First-principles data

DFT (PBEsol) gives column-ordered Mg-substituted ZnO (50% of cations, whole columns along c) in the layered hexagonal structure with the buckling fixed at zero (no applied stress or strain, modeled with a Zn₂₄Mg₂₄O₄₈ cell) (remark: not checked against measurements) a lattice constant a of 3.467 Å and a cell parameter c of 4.292 Å.
r2SCAN meta-GGA gives wurtzite ZnO with Cd on 4.17% of the cation sites (stress-free, one quasi-random Zn46Cd2O48 cell) (remark: not checked against measurements) a lattice constant a of 3.251 Å and a cell parameter c of 5.233 Å.
r2SCAN meta-GGA predicts that polar orthorhombic (Pca21) Hf0.5Zr0.5O2 with La on 6.25% of the cation sites, Y on 6.25% of the cation sites and compensating vacancies on 3.12% of the O sites (stress-free, one quasi-random Hf14Zr14La2Y2O62 cell) (remark: not checked against measurements) has a lattice constant a of 5.290 Å, a unit-cell dimension along the b axis of 5.108 Å and a cell parameter c of 5.163 Å.
r2SCAN meta-GGA gives rs-Al₀.₆₇Sc₀.₃₃N with 18.8% Ti and 6.25% charge-compensating vacancies on the cation sites (0 GPa, Al₂₀Sc₁₆Ti₉N₄₈ quasirandom supercell, single configuration) (remark: not checked against measurements) a lattice constant a of 4.263 Å.
r2SCAN meta-GGA gives wurtzite AlN doped with 8.33% In on the cation sites (film orientation (0001), +1% biaxial strain, Al₄₄In₄N₄₈ simulation cell, one quasi-random structure) (remark: not checked against measurements) a lattice constant a of 3.174 Å and a cell parameter c of 5.015 Å.
DFT (PBEsol) predicts that polar orthorhombic (Pca21) Hf0.5Zr0.5O2 with Si on 3.12% of the cation sites (stress-free, one quasi-random Zr16Hf15SiO64 cell) (remark: not checked against measurements) has a lattice constant a of 5.236 Å, a unit-cell dimension along the b axis of 5.017 Å and a cell parameter c of 5.054 Å.
r2SCAN meta-GGA gives elemental iodine (I) [No. 71] (lattice constants ordered as a < b < c) (remark: without dispersion, so weakly bound layers or chains may lie too far apart; the lattice has imaginary phonons at 295 K in one or more functionals) an a of 2.954 Å, a length of lattice vector b of 3.818 Å and a cell parameter along the c axis of 7.697 Å.
r2SCAN+rVV10 predicts that o-Hf₀.₅Zr₀.₅O₂ (Pca2₁, polar) with 1.56% of O sites vacant and uncompensated (film orientation (001), +2% biaxial strain, Hf₁₆Zr₁₆O₆₃ simulation cell, one quasi-random structure) (remark: not checked against measurements) has a lattice constant a of 5.354 Å, a unit-cell dimension along the b axis of 5.140 Å and a cell parameter c of 4.995 Å.